Calculated properties

According to r2SCAN ΔSCF, the carbon–lithium complex (C_N–Li_Al) in AlN (charge -1, atom: Al with 3 N at 1.87 to 1.93 Å and 1 C at 1.93 Å, 1.9 Å from the defect) (remark: such values missed their lab check, which had only other elements) has a core-level Al 2p binding-energy shift (relative to the perfect crystal) of -0.85 eV, an initial-state part of the Al 2p shift (relative to the perfect crystal) of -0.70 eV and a final-state (screening) part of the Al 2p shift (relative to the perfect crystal) of -0.15 eV.
According to PBEsol ΔSCF on r2SCAN geometries, the lanthanum–strontium complex (La_Zr–Sr_Hf) in HfO4Zr [Pc] (polar orthorhombic phase, Hf and Zr in alternate (001) planes, charge -1, atom: Zr with 8 O at 1.99 to 2.56 Å, 3.8 Å from the defect) (remark: such values missed their lab check, which had only other elements) has a core-level Zr 3d binding-energy shift (relative to the perfect crystal) of -0.33 eV.
According to rev-vdW-DF2//r2SCAN+rVV10, the reaction O-AlCl2* + H2O → O-AlCl(OH)* + HCl (co-reactant's ligand exchange; following O-H* + AlCl3 → O-AlCl2* + HCl; the grafted Al is bonded to one O and one OH of the surface) on hydroxylated (0001) surface of hexagonal La2O3 with 10.0 OH groups per nm² (surface cell area 1.20 nm²) (remark: not checked against measurements) has an adsorption energy before reaction (negative if bound) of -0.77 eV.
According to ωB97M-V/SMD//B3LYP-D4, the aqueous reaction of water with the SiO2 model cluster SiF3-OSiH3 that breaks the Si–O bond (no extra explicit waters, [etchant] = 1 mol/L, by an associative mechanism) (remark: this method missed its lab check) has an electronic energy of the reactant complex relative to the separated reactants of -16.8 kJ/mol, an electronic energy of the first transition state relative to the separated reactants (Si-O forms) of -10.3 kJ/mol, an electronic energy of the first intermediate relative to the separated reactants (adduct) of -18.2 kJ/mol, an electronic energy of the second transition state relative to the separated reactants (H transfer) of 88.4 kJ/mol, an electronic energy of the second intermediate relative to the separated reactants (adduct) of -0.6 kJ/mol and an electronic energy of the third transition state relative to the separated reactants (Si-O breaks) of 6.6 kJ/mol.
At the DD-PBE0 level, interstitial Cl in amorphous In-Ga-Zn-O with an In:Ga:Zn atomic ratio of 2:3:1 (E_F at the CBM, referenced to ½Cl2) (remark: a learned potential made the glass; not checked against measurements) shows a standard deviation over sites of the formation energy (charge -1) of 0.66 eV.
According to r2SCAN+rVV10, the reaction N-H* + SiH2(NEt2)2 → N-SiH2(NEt2)* + HNEt2 (first ligand exchange) on TiN(111) with a full monolayer of NH in the next-layer N positions (surface cell area 0.93 nm²) (remark: crowded by its periodic images) has a H-N distance at the transition state (a bond that the reaction forms) of 1.33 Å, a Si-N distance at the transition state (a bond that the reaction forms) of 1.87 Å, a N-H distance at the transition state (a bond that the reaction breaks) of 1.26 Å, a Si-N distance at the transition state (a bond that the reaction breaks) of 1.92 Å and a lower bound on the transition state's imaginary frequency of 900 cm-1.
At the HSE06 hybrid DFT level, the boron–germanium complex (B_C–Ge_C) in cubic diamond (C) (charge 0, spin 1/2, about C3v symmetry, nucleus: C with 4 C at 1.52 to 1.56 Å, 4.23 Å from the atom with the most spin, mean of 3 alike) shows an isotropic ¹³C hyperfine coupling a of 6.50 MHz, an axial ¹³C hyperfine coupling b (A∥ = a + 2b) of 2.45 MHz, a net spin on the atom (in its Voronoi cell) of 0.017 electrons, a net s spin on the atom (in its PAW sphere) of 0.001 electrons and a net p spin on the atom (in its PAW sphere) of 0.011 electrons.
According to B2GP-PLYP-D3(BJ)//ωB97X-D3(BJ), the gas-phase ion-pair formation e⁻ + SeCl(NMe2) → SeCl⁻ + NMe2⁺ (rearranged) + e⁻ (remark: not checked against measurements) has a thermochemical threshold energy at 0 K of 5.72 eV.
At the harmonic transition-state theory on optB88-vdW//rev-vdW-DF2 level, the surface reaction HI* + O* → OH* + I* at the Si-terminated HfSi(210) facet (axis convention b < c < a) (remark: the same calculation in rev-vdW-DF2 missed its lab check on barriers) shows a log10 of the forward rate constant in s⁻¹ (200 °C, per site at unit coverages) of 9.8, a log10 of the forward rate constant in s⁻¹ (300 °C, per site at unit coverages) of 10.3, a log10 of the forward rate constant in s⁻¹ (400 °C, per site at unit coverages) of 10.7 and a log10 of the backward rate constant in s⁻¹ (300 °C, per site at unit coverages) of 4.7.
At the ωB97M-V/C-PCM//B3LYP-D4 level, the aqueous cleavage of the Si-Si bond of Si(OH)3-SiH2SiH3 (a cluster model of silicon) by HF2⁻ (3 further explicit waters, etchant at 1 mol/L, an alternative to the lowest path found, associative path) (remark: this method missed its lab check) shows a Gibbs energy barrier at 25 °C (largest rise from the reactants or any minimum reached first) of 47.5 kJ/mol.
According to RPBE//rev-vdW-DF2, AlH(CH3)2* dissociation to AlH(CH3)* and CH3* on Al–Rh-terminated RhAl(110) with an adlayer of 15.8 Al atoms nm⁻² (1.01 nm² surface supercell) (remark: the surface itself rearranges; an adsorbed state may be short-lived) has a reverse activation barrier from the separately adsorbed products of 0.27 eV.
At the r2SCAN+rVV10 level, the etch step (*Si)2(*SiI)SiI → the surface without it + SiI2(g) (SiI2 leaving, with its neighbour's I) on Si(100)-(2×1) surface with every surface dimer terminated by one I per atom (surface unit cell of 1.18 nm²) (remark: a ligand bridges two atoms, which the equation doesn't show; for the first to leave a perfect terrace; includes the strain of a crowded layer) shows a zero-point correction to the reaction energy (to the separated products) of -0.11 eV.
At the rev-vdW-DF2 level, the dissociation of HCN* into CH* and N* on the Si-terminated NbSi2(10-12) surface precovered with 3.9 Si atoms/nm² (1.53 nm² surface supercell) (remark: not checked against measurements; the surface itself rearranges; an adsorbed state may be short-lived; the search may have missed a lower arrangement of the layer) shows a reaction energy (each species adsorbed separately) of -0.97 eV.
At the LDA on r2SCAN+rVV10 geometries level, an MFM capacitor at 0 V (ferroelectric: Pca21 Hf0.5Zr0.5O2 (001), both electrodes: Si-terminated CoSi2 (001)) (8 cation planes thick, ordered alloy, fluorite-type CoSi2 strained to fit the film, abrupt single-domain model, polarization counted from cubic fluorite, with 1/2 O removed and 1/2 F added for each outermost cation at its top interface, polarized toward the top interface) (remark: the same calculation in HSE06 missed its lab check; the electrode is strained by up to 5.1%) shows an electron barrier (interface that the polarization points away from) of 1.28 eV, an electron barrier (interface that the polarization points toward) of 1.52 eV, a hole barrier (interface that the polarization points away from) of 2.70 eV and a hole barrier (interface that the polarization points toward) of 2.45 eV.
At the B3LYP-D4/C-PCM with no outer waters level, aqueous [Ta(C6H12NO3)(OH)2] (distorted octahedral, singlet, ligand bound by 3 alcohol O and 1 amine N; ligand, in any protonation state: triethanolamine) shows a O-H bond length of the most positive H of 0.969 Å, a zero-point energy of 565.5 kJ/mol and a coordination number of Ta of 6.
According to DD-RSH-CAM, sodium replacing gallium in GaInO4Zn [R3m] has a displacement of the Na atom from the lattice site (charge 0) of 0.07 Å.